Computed values

Q: What does HSE06 give for InScN2 in P-3m1, no. 164 (remark: doubtful)?
A: The hole mass (harmonic mean over directions) is 0.351 m_e.

Q: What does PBEsol give for Ba4ZrSn2RuO12 in R-3m, no. 166?
A: The net moment is 0.10 μB/atom.